Calculated properties

NiPdGe (P4/nmm), r2SCAN structure; HSE06 + Boltzmann transport with a constant mean free path (remark: the same calculation in r2SCAN missed its lab check; the mean Hall coefficient's sign depends on the scattering that is assumed); nH(295 K) from the magnitude of the mean Hall coefficient 1.06 ×10²² cm⁻³; Hall mobility per nanometre of carrier mean free path (T = 295 K) 2.26 cm²/(V s)
HBr* + O* -> OH* + Br* step on the Mo(321) slab; rev-vdW-DF2; stretched Br-H bond length in the TS geometry (bond breaking) 1.47 Å; d(H–O) at the transition state for the incipient bond 2.30 Å; ν_imag of the transition state (magnitude, slab frozen) 30 cm^-1; Bader charge on the adsorbate in the transition state (net) -1.01 e; zero-point energy contribution to the forward activation barrier 0.01 eV
amorphous Ga-Zn mixed oxide with a molar Ga-to-Zn ratio of 2:1, O atom (bonded to 2 Ga and 1 Zn; 2.42 Å from the defect) at an O vacancy holding one H (charge -1; as H on metal; the missing O was bonded to 2 Ga and 1 Zn; nearest metals Ga at 1.3 Å, Ga at 2.0 Å, Zn at 2.1 Å, Ga at 3.1 Å and Ga at 3.3 Å); LAK on r²SCAN geometries (remark: such values missed their lab check; a learned potential made the glass; metals trap two of the electrons, and in HSE06 such forms are almost never as stable as charge +1); oxygen-17 quadrupolar coupling C_Q 4.05 MHz
reaction TiBr4(g) + 13 AlH(CH3)2(g) → Al3Ti(s) + 6 Al(CH3)3(g) + 4 Al(CH3)2Br(g) + 13/2 H2(g); ωB97M-V with measured sublimation enthalpies and rev-vdW-DF2's formation energy of the solid (remark: this method missed its lab check); reaction enthalpy ΔH at T = 298 K -8.17 eV
interstitial H in amorphous In-Ga-Zn oxide (In:Ga:Zn = 1:3:6), Fermi level at the conduction band minimum, against ½H2; HSE06 (remark: a learned potential made the glass; not checked against measurements; some of its traps are shallow in r2SCAN, and may ionise in a larger cell); std. dev. of formation energy over sites, q = -1 0.43 eV
diamond cubic Si (Fd-3m), Sb on Si's site next to interstitial N, net spin 1 μB at charge +1 and 0 μB at charge 0; DD-r²SCAN + one-dimensional multiphonon theory with HSE06 coupling (remark: such values missed their lab check badly, and real capture can be far faster); direct MPE hole capture cross section at 300 K (initial charge 0) 1.5e-15 cm²
bare anatase TiO2(101), etch step *TiF + HF(g) → *TiF-F + H (on 1 O) (HF splitting its H-F bond; once the site has reacted with 1 HF), 1.16 nm² cell; transition-state theory on RPBE//r²SCAN+rVV10 (remark: not checked against measurements); log10 of the pseudo-first-order rate constant in s⁻¹ per free site, from the gas at 1 Torr and 250 °C -1.6; log10 of the pseudo-first-order rate constant in s⁻¹ per free site, from the gas at 1 Torr and 600 °C 0.0; log10(k/s⁻¹) from the adsorbed state at 25 °C 2.9; log10(k/s⁻¹) from the adsorbed state at 250 °C 7.3
gas-phase reaction [V(SH)4]2 → 2 V(SH)4; a collision-limit estimate on ωB97M(2)//PBE0-D3(BJ) (remark: not checked against measurements; a ground state's spin is unsure); log₁₀ of the upper-bound high-pressure-limit rate coefficient in s⁻¹ at 200 °C 8.9; log₁₀ of the upper-bound high-pressure-limit rate coefficient in s⁻¹ at 300 °C 10.9; log₁₀ of the upper-bound high-pressure-limit rate coefficient in s⁻¹ at 400 °C 12.3
monoclinic hafnia, F_O-N_i associate, in its lowest form at each charge; HSE06 (remark: the pair may not be bound; not checked against measurements); ε(+2/0) − E_VBM at ΔV/V = -1.5% (hydrostatic) 2.261 eV; ε(+2/0) − E_VBM at ΔV/V = +1.5% (hydrostatic) 2.213 eV; Fermi level above EV at which the stable charge state changes between +2 and 0, with -2% biaxial strain in the (001) plane 2.221 eV; Fermi level above EV at which the stable charge state changes between +2 and 0, with +2% biaxial strain in the (001) plane 2.272 eV; CTL (+2/0) referenced to the valence band edge at -1% strain, uniaxial loading along [100] 2.262 eV; CTL (+2/0) referenced to the valence band edge at +1% strain, uniaxial loading along [100] 2.200 eV
rutile tin dioxide (P42/mnm, no. 136), Ge_Sn center, neutral; r²SCAN; smallest eigenvalue of the on-site force-constant matrix of Ge 18.0 eV/Å²; middle eigenvalue of the on-site force-constant matrix of Ge 19.2 eV/Å²; Ge self-force constant along the stiffest principal axis 28.0 eV/Å²
breakup of surface-bound CH4 into surface-bound CH3 and H fragments on (021)-oriented, Si-terminated C49 TiSi2 (crystal axes chosen so that a < c < b); rev-vdW-DF2 (remark: not checked against measurements); reaction energy with each species adsorbed separately -0.53 eV
a free-standing (110) film of 8 cation layers cut from polar orthorhombic (Pca21) Hf0.5Zr0.5O2, polar axis c, Hf and Zr in alternate planes, with 3 × (O replaced by NH) on each face per 37 Å² cell; r²SCAN on r²SCAN+rVV10 geometries (remark: not checked against measurements; sensitive to the arrangement of H); magnitude of the vacuum-level offset between the two faces 0.00 eV